formula; case; theory; remark; result
AlEt3 adsorbed on Si(100)-(2×1), with one H on each dimer atom; coverage 0.85 per nm², intact; r2SCAN+rVV10; -; "shortest adsorbate–surface Al–H distance 1.97 Å; largest Al-C bond length change upon adsorption 0.016 Å"
gas-phase reaction SiH2Br2 → SiBr2 + H2; -; ωB97M(2)//PBE0-D3(BJ); -; molar enthalpy of reaction, Δ_rH_m, at 298 K 141.2 kJ/mol
a-InGaZnO4 model prepared by cooling at 3 K/ps; "O vacancy (charge +1; the missing O was bonded to 1 In, 1 Ga and 2 Zn; nearest metals Zn at 1.9 Å, Ga at 2.0 Å, In at 2.5 Å, Zn at 2.9 Å and Ga at 3.7 Å)"; DFT-HSE06; "not checked against measurements; a learned potential made the glass"; energy relative to the average of the two neighboring charge states (positive if this form is never stable) 0.87 eV
Al adatom on Al-terminated D023 Al3Zr(112); ideal cut, lowest-energy termination; RPBE + transition-state theory with r2SCAN vibrations; the same calculation in r2SCAN missed its lab check on pure metals' adatoms; "log10 of the defect diffusion coefficient in cm²/s at 300 °C perpendicular to [-110] -9.0; log10 of the surface mass-transport diffusivity δD (cm³/s) at 100 °C across [-110], stoichiometric crystal -28.9; log10 of the surface mass-transport diffusivity δD (cm³/s) at 300 °C across [-110], stoichiometric crystal -21.8; log10 of the surface mass-transport diffusivity δD (cm³/s) at 400 °C across [-110], stoichiometric crystal -19.9"